Crystal & Symmetry & System & Theory & Remark & Result & experiment \\
\hline
Tl2Te5 & C2/m & - & DFT-HSE06 & doubtful & calculated direct gap Eg,dir 0.751 eV & - \\
orthorhombic C5H5NO3 & Pnma & - & rVV10 & - & calculated band gap 3.7 eV & - \\
rhombohedral HgO2Zn & R-3m & (10-10) biaxial strain, ε = -2.4% & DFT-HSE06 & doubtful: a label or description may not fit the structure that was computed & calculated direct gap Eg,dir 2.660 eV; orientationally averaged effective hole mass (harmonic average) 1.074 m0; strain energy Es 12.17 meV atom⁻¹; mean biaxial stress (tension positive) -4.936 GPa & - \\
Cu2ZnGeSTe3 & Cm & - & MACE-MPA-0 (machine-learned potential) & - & polycrystalline shear modulus in the Voigt-Reuss-Hill approximation 19.09 GPa; modulus of elasticity (Hill average) 50.62 GPa; Poisson's ratio (Voigt–Reuss–Hill average) 0.326; longitudinal sound velocity vl (polycrystalline) 3.676 km s⁻¹; polycrystalline transverse sound velocity 1.869 km s⁻¹; elastic Debye temperature θD 211.0 K & - \\
orthorhombic As3Ga2In3P2 & Imm2 & (010)-plane biaxial strain: -3.6%, cell clamped out of plane & DFT-HSE06 & - & nearest-neighbor distance averaged over all atoms 2.445 angstrom; shortest P–neighbor distance in the first coordination shell 2.350 angstrom; first-shell P bond distance (max.) 2.501 angstrom & - \\
rhombohedral Cd4SnTe5 & R3m & - & DFT-HSE06 & - & calculated direct gap Eg,dir 1.541 eV & - \\
α-HgS & - & (11-20) biaxial strain, ε = -0.75% & r²SCANh & - & calculated band gap 2.5 eV & unstrained HgS (α (cinnabar, hexagonal), P3121): band gap 2.0 eV \\
SnGe5Pb2 & Pmm2 & - & DFT (LDA) & - & density of states N(E) averaged over approximately EF ± 0.2 eV 0.132 states/eV per atom & - \\
monoclinic Cu4GeS8SiZn2 & C2 & +2% strain applied along the [010] axis & DFT-HSE06 & - & calculated direct gap Eg,dir 2.338 eV & - \\
InY2Pd3 & P4/mmm & - & DFT-PBEsol & - & bulk modulus B 109 GPa & - \\
monoclinic O4TaTl & P2/c & - & DFT-HSE06 & - & calculated band gap 3.6 eV & - \\
PbCd3SeTe3 & Pmm2 & - & DFT-HSE06 & - & conduction-band effective mass 0.27 m0 & - \\
trigonal Co8GaNiW2 & P3m1 & - & TM & doubtful: it includes the strain energy of another functional's geometry & E_form 0.1 eV atom⁻¹ & - \\
monoclinic C10H16N4O4 & P2_1/c & at 2 GPa & HSE06+D3(BJ) & - & lowest q = 0 optical phonon frequency ν_opt (minus sign if imaginary) 24.44 cm-1 & - \\
Ni3In4Sn & P4mm & - & rSCAN & doubtful & density of states N(E) averaged over approximately EF ± 0.2 eV 0.418 states/eV per atom & - \\
monoclinic As2Ga3P & C2/m & C2/m-ordered, unlike-pair fraction 56% & DFT-HSE06 & - & calculated band gap 0.0 eV & - \\
orthorhombic H2SiSr3 & Cmcm & - & PET-OMat-S (machine-learned potential) & - & polycrystalline shear modulus in the Voigt-Reuss-Hill approximation 19.59 GPa; modulus of elasticity (Hill average) 48.08 GPa; Poisson's ratio (Voigt–Reuss–Hill average) 0.227; longitudinal sound velocity vl (polycrystalline) 4.180 km s⁻¹; polycrystalline transverse sound velocity 2.484 km s⁻¹; elastic Debye temperature θD 278.1 K & - \\
Ta3NbMo2 & I4/mmm & +1% biaxial strain in the (001) plane, other dimensions held & DFT-PBEsol & - & density of states N(E) averaged over approximately EF ± 0.4 eV 1.004 states/eV per atom; strain energy Es 4.788 meV atom⁻¹; mean biaxial stress (tension positive) 4.793 GPa & - \\
Ti4MoSe8 & C2/m & - & PET-OMat-S (machine-learned potential) & - & lowest q = 0 optical phonon frequency ν_opt (minus sign if imaginary) 94.74 cm-1 & - \\
Ta9S8 & P1 & - & PET-OMat-S (machine-learned potential) & - & polycrystalline shear modulus in the Voigt-Reuss-Hill approximation 71.18 GPa; modulus of elasticity (Hill average) 179.7 GPa; Poisson's ratio (Voigt–Reuss–Hill average) 0.262; longitudinal sound velocity vl (polycrystalline) 4.660 km s⁻¹; polycrystalline transverse sound velocity 2.646 km s⁻¹; elastic Debye temperature θD 333.5 K & - \\
ScCrB4 & Cmmm & - & PBEsol+DMFT & - & largest local d moment surviving at long times in the paramagnet 0.214 μB; instantaneous d-shell moment (maximum over sites) 1.888 μB; quasiparticle mass enhancement factor m*/mb 1.209 & - \\
monoclinic AlGaTe2 & Cm & - & DFT (LDA) & - & orientationally averaged effective hole mass (harmonic average) 0.267 m0 & - \\
Cd2PbO4 & Pbam & - & r²SCAN+rVV10 & doubtful: it includes the strain energy of another functional's geometry & E_form -1.3 eV atom⁻¹ & - \\
trigonal BiCsHIn & P3m1 & (0001) biaxial strain, ε = +1% & DFT-r2SCAN & - & median optical excitation energy 2.277 eV; strain energy Es 0.998 meV atom⁻¹; mean biaxial stress (tension positive) 0.531 GPa & - \\